DFT results

compound & space group & system & theory & remark & result \\
\hline
interfacial diffusion of Th at the Ir(111)/α-Al$_2$O$_3$(0001) coincidence interface with Al termination & - & 3:1 supercell match, relative rotation 30°, with the strain (-1.1% and -1.1%) applied to Al$_2$O$_3$ & RPBE & the same calculation in r2SCAN missed its lab check; an idealized interface; the cell's two interfaces act on each other across the thin layer & segregation energy from its most stable site in bulk Ir (negative if bound) -3.06 eV \\
zircon-type ZrSiO$_4$ & - & vacancy-assisted diffusion of substitutional C on O sites, path: the lowest for long-range travel, charge -2 & r²SCAN & not checked against measurements & lowest principal value of the saddle's elastic dipole less the ground state's orientation average (positive if it expands the crystal) -25.5 eV; middle principal value of the saddle's elastic dipole less the ground state's orientation average (positive if it expands the crystal) -15.2 eV; highest principal value of the saddle's elastic dipole less the ground state's orientation average (positive if it expands the crystal) 2.7 eV \\
diffusion of the pair of substitutional S and a vacancy on Si sites along the (211) twin boundary in C11b WSi2 & - & - & r²SCAN & not checked against measurements & segregation energy from the same defect in bulk WSi2 (negative if bound) -1.47 eV \\
a-HfO$_2$ at a surface coverage of 6.7 OH/nm² & - & reaction O-ZrCl3* + H2O → O-ZrCl2(OH)* + HCl (co-reactant's ligand exchange; following O-H* + ZrCl4 → O-ZrCl3* + HCl; the grafted Zr is bonded to one O and one OH of the surface), periodic cell with a 1.19 nm² cross section & transition-state theory on r2SCAN+rVV10 & this method missed its lab check on barriers; a higher saddle may lie on the way; one patch of a glass that a learned potential made; the barrier may be largely the molecule's release from another site; the products lie above the transition state; the saddle may be that of another motion & log10 of the rate of crossing the barrier in s⁻¹ (from the gas at 1 Torr, per free site, 200 °C) 3.7; log10 of the rate of crossing the barrier in s⁻¹ (from the gas at 1 Torr, per free site, 300 °C) 3.9; log10 of the rate of crossing the barrier in s⁻¹ (from the gas at 1 Torr, per free site, 400 °C) 4.0; log10 of the rate constant of crossing the barrier in s⁻¹ (from the adsorbed state, 100 °C) 1.0; log10 of the rate constant of crossing the barrier in s⁻¹ (from the adsorbed state, 200 °C) 4.1; log10 of the rate constant of crossing the barrier in s⁻¹ (from the adsorbed state, 300 °C) 6.1 \\
amorphous 1:1:4 indium-gallium-zinc oxide & - & In atom (bonded to 6 O; 3.94 Å from the defect) at interstitial H (charge -1; as H on metal; nearest metals Zn at 1.8 Å, Ga at 1.8 Å, Zn at 2.2 Å, Zn at 2.5 Å and Zn at 2.7 Å) & r²SCAN & such values missed their lab check, which had only other elements; a learned potential made the glass; usually not the lowest form at this charge & quadrupole coupling C_Q of ¹¹⁵In -174 MHz; field-gradient asymmetry η 0.43 \\
gas-phase dissociative electron attachment e⁻ + WCl5(OSiMe3) → WCl4(OSiMe3)⁻ + Cl & - & - & B2GP-PLYP-D3(BJ)//ωB97X-D3(BJ) & not checked against measurements & thermochemical threshold energy at 0 K -0.18 eV \\
amorphous Si3N4 with 4.3 F and 4.3 NH per nm² & - & etch step (*N)2(*NH)SiF + HF(g) → (*N)2SiF2···*NH2 (HF adding across the Si-N back bond (to *NH)), at the Si that starts bonded to F at 1.59, N at 1.69, N at 1.80 and N at 1.84 Å, 1.16 nm² cell & transition-state theory on HSE06-D3(BJ)//r2SCAN+rVV10 & r2SCAN+rVV10 missed its lab check on barriers; its edge-sharing tetrahedra may be unusually reactive; one patch of a glass that a learned potential made; one site of one small amorphous model; the surface is metastable, as it has a lower form & log10 of the rate of crossing the barrier in s⁻¹ (from the gas at 1 Torr, per free site, 25 °C) -19.9; log10 of the rate of crossing the barrier in s⁻¹ (from the gas at 1 Torr, per free site, 250 °C) -10.3; log10 of the rate of crossing the barrier in s⁻¹ (from the gas at 1 Torr, per free site, 600 °C) -5.2; log10 of the rate constant of crossing the barrier in s⁻¹ (from the adsorbed state, 25 °C) -17.4; log10 of the rate constant of crossing the barrier in s⁻¹ (from the adsorbed state, 250 °C) -4.8; log10 of the rate constant of crossing the barrier in s⁻¹ (from the adsorbed state, 600 °C) 1.8 \\
Ge(110), with one H on each top Ge atom & - & etch step (*Ge)(*GeH)2GeBr + HF(g) → (*Ge)(*GeH)GeBrF + *GeH2 (HF breaking the Ge-Ge chain bond), 1.36 nm² cell & HSE06-D3(BJ)//r2SCAN+rVV10 & its k-points omit Γ, so the gap may be too wide & theoretical gap of the thin slab with its surface states (before the step) 2.46 eV; highest occupied level of the slab (before the step, relative to vacuum) -5.37 eV; lowest unoccupied level of the slab (before the step, relative to vacuum) -2.92 eV; theoretical gap of the thin slab with its surface states (at the transition state) 1.85 eV; theoretical gap of the thin slab with its surface states (with the products adsorbed) 2.19 eV \\
a single Rh adatom at a B step (with a triangular microfacet) of Ag(111) & - & - & transition-state theory on PBEsol with r2SCAN+rVV10's prefactor & the same calculation in r2SCAN+rVV10 missed its lab check on barriers; the adatom is metastable, as it's lower once it enters or rearranges the surface; the prefactor is assumed, and may be tenfold off; only a scale, as the barrier is under 3 kT & rate per path of descending the step by exchange (25 °C) 1.5e+12 s⁻¹; rate per path of descending the step by exchange (100 °C) 1.6e+12 s⁻¹; rate per path of descending the step by exchange (250 °C) 1.7e+12 s⁻¹; rate per path of descending the step by exchange (400 °C) 1.8e+12 s⁻¹ \\
low-density a-InGaZnO$_4$ (ρ = 5.24 g/cm³) & - & O atom (of a hydroxyl; neighbours In at 2.17 Å (which has 6 O), In at 2.17 Å (6 O); H at 0.973 Å; 0.97 Å from the defect) at interstitial H (charge +1; as a hydroxyl; nearest metals In at 2.4 Å, In at 2.6 Å, Ga at 2.9 Å, Ga at 3.0 Å and Zn at 3.2 Å) & LAK with a full core hole on r2SCAN geometries & such values missed their lab check; a learned potential made the glass & shift of the onset of the O K-edge absorption (relative to the same atom without the defect) 2.01 eV; shift of the centroid of the O K-edge absorption (relative to the same atom without the defect) 0.57 eV \\
shorted capacitor of tetragonal (P4mm) PbZr0.5Ti0.5O3 (001) between Ru(0001) electrodes & - & 11 cation planes thick, ending in PbO, ordered alloy, hcp Ru strained to fit the film, single domain & TASK on r2SCAN+rVV10 geometries & not checked against measurements; an interface reacted & out-of-plane electric field in the film (negative if it opposes the polarization) 3.3 MV/cm \\
reaction of the SiO$_2$ model cluster Si(OSiH$_3$)(OH)$_2$-OH with two molecules of HF in water that breaks the Si–O bond & - & associative route in 1 M pre-associated etchant with 3 extra explicit solvent waters & ωB97M-V/SMD//B3LYP-D4 & this method missed its lab check & Gibbs energy barrier at 25 °C (largest rise from the reactants or any minimum reached first) 57.1 kJ/mol; log10 of the Eyring rate per bond in s⁻¹ (25 °C, 1 mol/L of preassociated etchant) 2.8 \\
gaseous RhCp(vtms) & - & name: (cyclopentadienyl)(vinyltrimethylsilane)rhodium & PBE0-D3(BJ)//ωB97X-D3(BJ) & not checked against measurements & vertical ionization energy 6.47 eV; adiabatic ionization energy 6.22 eV; adiabatic electron affinity (the anion is rearranged) 0.99 eV; anion vertical detachment energy (the anion is rearranged) 1.72 eV \\
Cl_S-doped HfS$_2$ (P-3m1) at 2.08% site fraction, 6.2×10²⁰ Cl/cm³ & - & layered bulk crystal, periodic neutral dopants, pristine r2SCAN+rVV10 cell, no SOC & HSE06 on r2SCAN+rVV10 geometries & this method missed its lab check & optical effective mass along c (undoped host with as many electrons in rigid bands) 3.99 m_e; optical effective mass perpendicular to c (undoped host with as many electrons in rigid bands) 0.468 m_e \\
amorphous InZnO_x (In/Zn = 2/1) & - & In atom (bonded to 5 O at 2.04 to 2.25 Å), defect-free, melt-quenched sample 8 & r2SCAN with semicore states & such values missed their lab check, which had only other elements; a learned potential made the glass & quadrupole coupling C_Q of ¹¹⁵In 238 MHz \\
anatase TiO$_2$(001) fluorinated to 4.7 terminal F per nm², following replacement of 0.8 O per nm² with 2 F apiece & - & lateral cell area of 1.28 nm² & r2SCAN+rVV10 & a rebuilt layer, which a real surface needn't reach & mean Bader charge before the modification (surface Ti bonded to 1 F of the added atoms) 2.32 e; mean Bader charge after the modification (surface Ti bonded to 1 F of the added atoms) 2.40 e; mean length of the intact back bonds to O before the modification (surface Ti bonded to 1 F of the added atoms) 1.905 Å; mean length of the intact back bonds to O after the modification (surface Ti bonded to 1 F of the added atoms) 1.951 Å \\
ordered In$_{0.25}$Al$_{0.75}$As & P$\bar{4}$3m & Si-for-In substitution ($\mathrm{Si_{In}}$), ordered alloy, elemental reference states for all atomic chemical potentials & r2SCAN with HSE06 band edges & not checked against measurements & formation energy with Fermi level in mid gap 0.87 eV; most stable charge with Fermi level in mid gap 1 e \\
reaction SiO* → O* + Si* on Si-terminated Mo3Si(110) precovered with 11.8 O per nm² & - & simulation cell of 1.35 nm² in the surface plane & rev-vdW-DF2 & the layer has a lower arrangement that the search missed; the barrier may be too high, as the path starts above the reactants' lowest state; the saddle has no imaginary mode on a rigid slab; the surface itself rearranges; the layer rearranges into a higher form than its reference, and a lower one may exist & O-Si distance in the transition state (breaking bond) 2.41 Å; net Bader charge on the adsorbate in the transition state -1.36 e; zero-point correction to the forward barrier -0.03 eV \\
wurtzite AlN with Mg on 8.33% of the cation sites and Ti on 8.33% of the cation sites & - & (0001) film at +2% biaxial strain, one quasi-random Al40Mg4Ti4N48 cell, lowest unconstrained path found for polarization reversal in 48 formula units & r2SCAN+rVV10 & - & volume per cation site (at the transition state) 22.02 Å³; c/a ratio (at the transition state) 1.537; theoretical band gap (at the transition state) 1.9 eV \\
surface reaction CHCHCHCCHCH_ads → CHCHCCHCHC_ads + H_ads on single-crystal Rh(100) & - & - & rev-vdW-DF2 & not checked against measurements & reaction energy (each species adsorbed separately) -0.16 eV \\
H2 adsorbed on Ru/Si-terminated CsCl-type RuSi(110) precovered with 6.2 P per nm² & - & 0.97 nm² cell & r2SCAN+rVV10//rev-vdW-DF2 & the same calculation in rev-vdW-DF2 missed its lab check on clean surfaces & adsorption energy (negative if bound) -0.09 eV \\
beta-Ga$_2$O$_3$ & - & Re-for-Ga substitution ($\mathrm{Re_{Ga}}$), charge +3, spin 1/2, on the Ga site with 6 O at a mean 2.00 Å, about Cs symmetry, nucleus: O with 1 Re at 1.89 Å and 2 Ga at 1.96 Å, 1.89 Å from the atom with the most spin & r2SCAN on HSE06 geometries & - & quadrupole coupling eQVzz/h of ¹⁷O 3.28 MHz; net spin on the atom (in its Voronoi cell) -0.013 electrons \\
gas-phase dissociation Sc(OH)(OiPr)2⁻ → Sc(OiPr)2⁻ + OH & - & - & ωB97M-V//ωB97X-D3(BJ) & not checked against measurements & dissociation energy at 0 K 4.91 eV \\
A-type La$_2$O$_3$ & - & Al–Ge defect pair ($\mathrm{Al_{La}}$–$\mathrm{Ge_{La}}$), charge 0, spin 1/2, about C1 symmetry, nucleus: La with 7 O at 2.38 to 2.80 Å, 5.42 Å from the atom with the most spin & HSE06 & this charge is never the stable one & net spin on the atom (in its Voronoi cell) 0.003 electrons; net p spin on the atom (in its PAW sphere) 0.001 electrons; net d spin on the atom (in its PAW sphere) 0.001 electrons \\